a collision-limit estimate on ωB97M(2)//PBE0-D3(BJ) predicts that the gas-phase reaction AlHMe2 → AlHMe + Me (remark: not checked against measurements) has a log10 of an upper bound on the high-pressure rate constant in s⁻¹ (200 °C) of -20.8, a log10 of an upper bound on the high-pressure rate constant in s⁻¹ (300 °C) of -14.0 and a log10 of an upper bound on the high-pressure rate constant in s⁻¹ (400 °C) of -9.2.

a collision-limit estimate on CCSD(T)//PBE0-D3(BJ) predicts that the gas-phase reaction MoO2Br2 → MoO2Br + Br (remark: not checked against measurements) has a log10 of an upper bound on the high-pressure rate constant in s⁻¹ (200 °C) of -20.8, a log10 of an upper bound on the high-pressure rate constant in s⁻¹ (300 °C) of -14.1 and a log10 of an upper bound on the high-pressure rate constant in s⁻¹ (400 °C) of -9.5.